Simulation summary

- monoclinic bismuth niobate [No. 15]: PBEsol bulk elastic modulus 145 GPa
- orthorhombic TaAu [No. 59]: r2SCAN bulk elastic modulus 209 GPa
- orthorhombic AgAl7 [No. 65]: PET-OMAD-S (machine-learned potential) bulk elastic modulus 81 GPa
- trigonal Zr3Nb2TiN6 [No. 156]: MACE-MPA-0 (machine-learned potential) bulk elastic modulus 281 GPa
- rhombohedral CoPbF6 [No. 148]: PBEsol bulk elastic modulus 9 GPa
- trigonal Cs2LiAlH6 [No. 164]: PBEsol bulk elastic modulus 20 GPa
- MgAl2SeSTe2 [P1]: MACE-MPA-0 (machine-learned potential) bulk elastic modulus 34 GPa
- tetragonal Ag2HgSiTe4 [No. 121]: PBEsol bulk elastic modulus 48 GPa
- trigonal TaReS3Te [No. 156]: rVV10 bulk elastic modulus 52 GPa
- rhombohedral Hf2IrAl3 [No. 166]: PBEsol bulk elastic modulus 162 GPa
- monoclinic Ru6Zn4SiGe [No. 12]: SevenNet-l3i5 (machine-learned potential) bulk elastic modulus 193 GPa
- tetragonal NbZnIn2 [No. 123]: MACE-MPA-0 (machine-learned potential) bulk elastic modulus 102 GPa
- Sn2AuI7 [P-1]: MACE-MPA-0+D3(BJ) (machine-learned potential) bulk elastic modulus 14 GPa
- LiCa4Al3N6 [Im-3m]: HSE06 bulk elastic modulus 67 GPa
- hexagonal scandium diboride [No. 191], constrained to the AlB2 lattice: PET-OMAD-S (machine-learned potential) bulk elastic modulus 305 GPa
- monoclinic Al2PAs [No. 11]: PBEsol bulk elastic modulus 71 GPa
- ScIn2Ga2N5 [Imm2]: PBEsol bulk elastic modulus 155 GPa
- cubic RhCoP [No. 216]: MACE-MPA-0 (machine-learned potential) bulk elastic modulus 226 GPa
- anatase TiO2 [I41/amd]: PBEsol bulk elastic modulus 190 GPa [measured: bulk modulus = 183 GPa (anatase)]
- K2Na2Mg3ZnP4 [Fmm2]: PBEsol bulk elastic modulus 34 GPa
- cubic Li2MgZn [No. 225]: vdW-DF-cx bulk elastic modulus 41 GPa
- CaLa2TiO6 [R3]: r2SCAN (remark: doubtful) bulk elastic modulus 129 GPa
- InAlO3 [C2/m]: rVV10 bulk elastic modulus 134 GPa
- monoclinic Ag3InGa2S6 [No. 12]: PBEsol (remark: doubtful: it relaxed to a cell whose proportions differ from the given one's by over 8%) bulk elastic modulus 69 GPa